Simulation summary

Compound  Space group  Case  Method  Remark  Result
heavily oxygen-doped 3C-SiC (F-43m, doping concentration 1.5×10²¹ cm⁻³, 3.12% Si-site substitution)  -  periodically repeated neutral impurities of C_2v symmetry, r2SCAN lattice of the pure host, spin-orbit coupling not included  r2SCAN meta-GGA  not checked against measurements  shift of the valence band edge on doping (aligned at the host's cores) 0.004 eV; spectral weight kept by the valence band edge 88 %; share of the valence band edge on O 4.7 %; spin splitting of the valence band edge (minority minus majority) 0.040 eV; shift of the conduction band edge on doping (aligned at the host's cores) 0.196 eV; spectral weight kept by the conduction band edge 90 %
gaseous OMCTS  -  name: octamethylcyclotetrasiloxane  binary-encounter-Bethe (BEB) theory on G0W0 levels//ωB97X-D3(BJ)  not checked against measurements  total electron-impact ionization cross section at 12 eV 0.698 Å²; total electron-impact ionization cross section at 15 eV 4.48 Å²; total electron-impact ionization cross section at 20 eV 14.6 Å²; total electron-impact ionization cross section at 30 eV 29.1 Å²; total electron-impact ionization cross section at 50 eV 40.9 Å²; total electron-impact ionization cross section at 70 eV 43.5 Å²
the first intermediate in the aqueous cleavage of the Si-N bond of Si(NH2)2(OH)-NHSiH3 (a cluster model of silicon nitride) by HF2⁻  -  4 further explicit waters, etchant at 1 mol/L, associative path; at this point: adduct  B3LYP-D4/C-PCM  -  Si-N distance (bond to the leaving group) 1.736 Å; Si-F distance (new bond) 1.728 Å; angle between the new bond and the bond to the leaving group 91 degrees
free-standing α-PbO₂-type (Pbcn) TiO₂(100) slab with 6 cation layers  -  indexed in a 4.5 × 5.5 × 4.9 Å basis, double-sided H₂O adsorption, 1 per side per 27 Å² cell  LDA on r2SCAN+rVV10 geometries  not checked against measurements; sensitive to the arrangement of H  magnitude of the difference between its faces' vacuum levels 0.00 eV
GaP  -  defect pair of a substitutional N impurity at the P site and a missing Ga atom, net charge -1, S = 1 spin state, roughly trigonal (C_3v)  PBEsol on HSE06 geometries  -  net spin on all the Ga atoms 0.23 electrons; net spin on all the N atoms 0.01 electrons; net spin on all the P atoms 1.76 electrons
clean Ru(0001)  -  band of the torsion of CH3 bonded to three Ru (mixed with the rock of CH3 bonded to three Ru; one mode per cell) at the reacting site after the step InMe3 → InMe2* + Me*, lateral cell size 1.0 nm²  rev-vdW-DF2  such values missed their lab check in r2SCAN+rVV10; the product may have lower forms  harmonic wavenumber 457 cm-1
hydroxylated m-HfO₂(001) at a bridging OH coverage of 7.6 nm⁻²  -  surface Hf atom (bonded to 6 O, and to 2 F of the adsorbate; 1.3 Å below the adsorbate-free surface's top heavy atom) beside reacted XeF2 (split into Xe (with no bond to the surface) and 2 × F (on Hf)), 0.95 nm⁻² coverage  r2SCAN on r2SCAN+rVV10 geometries  other products may be lower  Bader charge of Hf (ground state) 2.73 e; Bader charge of Hf (with the core hole, counting its charge) 2.90 e
CH₂OH(ads) on PhEt/Mo(321) (PhEt coverage 1.2 nm⁻²)  -  1.67 nm² cell, PhEt: ethylbenzene  RPBE//rev-vdW-DF2  the same calculation in rev-vdW-DF2 missed its lab check on clean surfaces  formation energy (against CH4(g), H2O(g) and H2(g)) 1.13 eV
B_i (intralayer) in free-standing monolayer 1T-PtSe₂  -  -  HSE06 hybrid DFT  -  most stable charge with Fermi level in mid gap 0.00 e; highest stable charge 1 e; lowest stable charge -1 e
migration of H along a Σ3 [11̄0](111) symmetric tilt grain boundary in fcc-Cu  -  -  RPBE  the same calculation in r2SCAN missed its lab check  activation energy including any defect formation (along [1-10]) 0.31 eV; activation energy including any defect formation (along [11-2]) 0.31 eV; activation energy in the easiest direction minus the bulk's 0.00 eV; activation energy in the easiest direction minus the bulk's, plus the segregation energy 0.00 eV
CH₃/Si(111) (1 ML, atop)  -  F atom (in ClF, which has no bond to the surface; bonded to Cl) of reacted ClF3 (split into ClF (with no bond to the surface), CH3F (with CH3 from the slab, with no bond to the surface) and F (on Si)), 0.87 nm⁻² coverage  r2SCAN ΔSCF on r2SCAN+rVV10 geometries  not checked against measurements; other products may be lower  initial-state part of the F 1s shift (relative to F bonded to Cl in gaseous ClF3, a mean over 3 such atoms) -0.67 eV
GaN  -  defect pair of a substitutional Cd impurity at the Ga site and a substitutional Zn impurity at the Ga site, charge 0, spin 1, about C1 symmetry, nucleus: Ga with 4 N at 1.94 to 1.95 Å, 4.77 Å from the atom with the most spin  PBEsol on HSE06 geometries  -  quadrupole coupling eQVzz/h of ⁶⁹Ga 6.99 MHz; net spin on the atom (in its Voronoi cell) 0.000 electrons
rearranged form of amorphous SiO2 with F  -  one impact of a neutral 35 eV Ar atom, incident along the normal, aimed at a point 0.1 Å from the highest Si atom, on a line that passes 0.89 Å from F 0.8 Å above the top and 0.10 Å from Si 0.4 Å below the top, slab at 0 K, depths below the host's highest atom, negative above it  r2SCAN molecular dynamics  one trajectory, not a mean; a learned potential made the glass  depth of the projectile (at 34.9 fs) -0.85 Å; depth of the projectile (at 51.2 fs) -0.93 Å; depth of the projectile (at 65.7 fs) -1.21 Å; depth of the projectile (at 80.3 fs) -1.50 Å
AlAs  F-43m  Si on As's site at the As core of the 30° Shockley partial, Burgers vector 1/6⟨112⟩, line along ⟨110⟩, glide plane (111), core structure: glide set, with its core atoms paired along the line, one defect per 16.1 Å of line  r2SCAN meta-GGA  not checked against measurements  transition level above the bulk valence band (0/-1, in the bulk) 0.19 eV
Al,Si-codoped polar orthorhombic (Pca2_1) HfO₂ with Al on 12.5% and Si on 6.25% of the cation sites and compensating vacancies on 3.12% of the O sites  -  0 GPa, one Hf₂₆Al₄Si₂O₆₂ quasirandom supercell, lowest of the unconstrained ferroelectric switching paths found, 32 formula units  HSE06 on r2SCAN+rVV10 geometries  not checked against measurements; the saddle is unconfirmed; may be too low  switching barrier 30.2 meV per formula unit
clean (101̄0)-oriented AlN surface  -  N atom (in C6H14N; bonded to 2 C, and to Al of the surface) of the adsorbed product of the step SiH3(NiPr2) → SiH3* + NiPr2*, 1.08 nm⁻² coverage  r2SCAN+rVV10  the product may have lower forms  shortest bond length N-C 1.49 Å; longest bond length N-C 1.51 Å; bond length N-Al (to the surface) 1.91 Å; height above the adsorbate-free surface's top heavy atom 2.1 Å
the gas-phase protolysis Sc(Me-amd)3 + HI → Sc(Me-amd)2I + HMe-amd  -  HMe-amd: N,N'-dimethylacetamidine, Me-amd: N,N'-dimethylacetamidinate  ωB97M-V//ωB97X-D3(BJ)  this method missed its lab check on transition metals' reaction enthalpies  reaction enthalpy at 298 K -40.4 kJ/mol; Gibbs energy of reaction at 100 °C and 1 bar -60.7 kJ/mol; Gibbs energy of reaction at 200 °C and 1 bar -66.6 kJ/mol; Gibbs energy of reaction at 300 °C and 1 bar -72.5 kJ/mol; Gibbs energy of reaction at 400 °C and 1 bar -78.4 kJ/mol
P3̅m1 HfS₂ with Br at 6.2×10²⁰ cm⁻³ on 2.08% of S sites  -  layered bulk, neutral dopants in a periodic supercell, undoped r2SCAN+rVV10 lattice parameters, without SOC  TASK on r2SCAN+rVV10 geometries  not checked against measurements  number of free electrons per dopant 1
the reaction Si2H6* → SiH3SiH2* + H* on Si-terminated NbSi2(10-12) precovered with 16.3 F per nm²  -  1.53 nm² cell  RPBE//rev-vdW-DF2  the layer has a lower arrangement that the search missed; the surface itself rearranges; the layer rearranges into a higher form than its reference, and a lower one may exist; may include a further rebuilding of the surface  energy of the transition state relative to the gas-phase reactant 2.05 eV
double-layer MoSSe with AbA BcB stacking order and Se-terminated outer surfaces (planes Se, Mo, S, S, Mo, Se)  -  strain: -2% biaxial, stacking order: bottom → top, anions: uppercase  HSE06-D3(BJ) on r2SCAN+rVV10 geometries  not checked against measurements  electrostatic potential step (vacuum above minus below) -55.3 mV
first transition state of the HF₂⁻ (with NH₄⁺) cleavage of the Si-Ge bond in SiH₂(OH)-GeH₃, a cluster model of SiGe, in water  -  3 further explicit waters, etchant at 1 mol/L, its parts already together, associative path; at this point: Si-F forms and 2 H transfers  ωB97M-V/SMD//B3LYP-D4  -  Si-Ge Wiberg bond order (bond to the leaving group) 0.95; intrinsic atomic orbital charge on the central Si 0.90 e; intrinsic atomic orbital charge on the leaving Ge 0.17 e; Si-F Wiberg bond order (forming bond) 0.14
excess Ag atom in non-crystalline AlN  -  charge state q = 0, arithmetic mean over cells  DD-PBE0 on r2SCAN geometries  not checked against measurements; a learned potential made the glass; charge or spin leaves the guest in some cells; may be too low, as a lower state was found; a lower path may be missing  barrier to migrate 10 Å from its lowest site 2.83 eV
β-Si₃N₄(0001) at a coverage of 6.0 F nm⁻² plus 6.0 NH nm⁻²  -  ligand transfer F* + SiCl(CH3)3 → Cl* + SiF(CH3)3, which hands Cl to a top Si atom (originally bonded to 3 N and 1 F), lateral cell area of 1.50 nm²  RPBE//r2SCAN+rVV10  not checked against measurements  adsorption energy before reaction (negative if bound) 0.23 eV; reaction energy (from the separated reactants to the separated products) 0.35 eV; reaction energy (from the separated reactants to the adsorbed products, before desorption) 0.63 eV; desorption energy of the gaseous product -0.28 eV
clean Ir(111)  -  ordered monolayer of the alcohol C10H5F17O (R-OH → RO* + ½ H2, R = 1H,1H,2H,2H-perfluorodecyl)  BEEF-vdW on rev-vdW-DF2 geometries  not checked against measurements; a thicker slab probably binds a little more strongly; a small difference, which magnifies errors  reaction energy per added molecule (on going from 2.24 to 2.62 per nm², negative if favourable) -0.1 eV; reaction energy per added molecule (on going from 2.62 to 3.14 per nm², negative if favourable) -1.5 eV
dissociation of adsorbed SiHCl₃ into adsorbed SiHCl₂ and Cl on the Br-covered, Si-terminated TaSi₂(101̄2) surface (7.9 Br nm⁻²)  -  simulation cell of 1.53 nm² in the surface plane  optB88-vdW//rev-vdW-DF2  the same calculation in rev-vdW-DF2 missed its lab check on clean surfaces' barriers; the surface itself rearranges; the layer rearranges into a lower form than its reference; the layer rearranges into a higher form than its reference, and a lower one may exist; the layer has a lower arrangement that the search missed; may include a further rebuilding of the surface; only an estimate, as no saddle converged  reverse activation barrier from the separately adsorbed products 1.39 eV
the aqueous cleavage of the Ti-O bond of Ti(OH)3-OTi(OH)3 (a cluster model of TiO2) by OH⁻  -  1 further explicit water, etchant at 1 mol/L, hydrolysis  ωB97M-V/SMD//B3LYP-D4  this method missed its lab check; the metal has fewer neighbors than in many solids, so may react far more easily than its film; the metal may hold too few waters; with so few waters the barrier may be far off; ωB97M-V's barriers on metals are below measured ones; forms with a further bridge, which can be much lower, were left out  gas-phase electronic part of the Gibbs energy barrier at 25 °C 24.4 kJ/mol; continuum solvation part of the Gibbs energy barrier at 25 °C 13.1 kJ/mol; zero-point part of the Gibbs energy barrier at 25 °C -7.6 kJ/mol; thermal enthalpy part of the Gibbs energy barrier at 25 °C -0.9 kJ/mol; entropic (-TΔS) part of the Gibbs energy barrier at 25 °C -0.1 kJ/mol
amorphous oxide of In and Ga in the atomic ratio 2:1  -  O atom (bonded to 1 In and 2 Ga; 3.83 Å from the defect) at an O vacancy (charge +2; the missing O was bonded to 3 In; nearest metals In at 1.8 Å, In at 2.1 Å, In at 2.5 Å, In at 3.3 Å and Ga at 3.3 Å)  r2SCAN meta-GGA  such values missed their lab check; a learned potential made the glass; includes a lasting rearrangement of the glass  quadrupole coupling C_Q of ¹⁷O 3.05 MHz; field-gradient asymmetry η 0.86
amorphous form of In₂O₃  -  O atom (bonded to 4 In at 2.16 to 2.26 Å), quenched structure 6, no defects  LAK on r2SCAN geometries  such values missed their lab check; a learned potential made the glass  quadrupole coupling C_Q of ¹⁷O 0.88 MHz
sapphire (Al₂O₃)  -  Fe in an interstitial position, q = +3, S = 1/2, n_def = 1 × 10²⁰ cm⁻³, no scattering by free electrons or holes  HSE06 (partly with r2SCAN force constants) + T-matrix and Boltzmann transport  the same calculation in r2SCAN missed its lab check on dopants that give free carriers; the defect's scattering is probably a little low; leaves out scattering by the defect's spin or reorientation  mean phonon-defect scattering rate from the force-constant change alone (2 THz) 2.7 ns⁻¹; mean phonon-defect scattering rate from the force-constant change alone (3 THz) 14 ns⁻¹; mean phonon-defect scattering rate from the force-constant change alone (4 THz) 45 ns⁻¹; mean phonon-defect scattering rate from the force-constant change alone (6 THz) 230 ns⁻¹; mean phonon-defect scattering rate from the force-constant change alone (8 THz) 230 ns⁻¹; mean phonon-defect scattering rate from the force-constant change alone (12 THz) 240 ns⁻¹
6-layer WS₂ with stacking order AbA-CaC-AbA-BcB-AbA-BcB  -  site order: bottom to top, uppercase = anion  optB86b-vdW  not checked against measurements  lattice constant (fixed at the lone layer's) 3.168 Å; electrostatic potential step (vacuum above minus below) -57.7 mV; out-of-plane 2D polarization (positive upward) -0.511 pC/m
TiAl₃  #139  D0₂₂, uniaxial tension along [001], other stresses relaxed  r2SCAN meta-GGA  past the first instability in r2SCAN  stiffness of the softest long-wavelength acoustic wave (at 22.5% tensile strain) -3.0 GPa
otherwise H-covered Ge(001)-2×1  -  reaction SiH2Br2(g) → SiH2Br* + Br* (dissociative adsorption) at the two atoms of one dimer (bare Ge and bare Ge), 2.56 nm² cell  transition-state theory on HSE06-D3(BJ)//r2SCAN+rVV10  r2SCAN+rVV10 missed its lab check on barriers; a barrierless path may exist  log10 of the rate of crossing the barrier in s⁻¹ (from the gas at 1 Torr, per free site, 300 °C) 3.8; log10 of the rate of crossing the barrier in s⁻¹ (from the gas at 1 Torr, per free site, 400 °C) 3.3; log10 of the rate of crossing the barrier in s⁻¹ (from the gas at 1 Torr, per free site, 500 °C) 3.0; log10 of the rate constant of crossing the barrier in s⁻¹ (from the adsorbed state, 300 °C) 10.4; log10 of the rate constant of crossing the barrier in s⁻¹ (from the adsorbed state, 400 °C) 10.6; log10 of the rate constant of crossing the barrier in s⁻¹ (from the adsorbed state, 500 °C) 10.8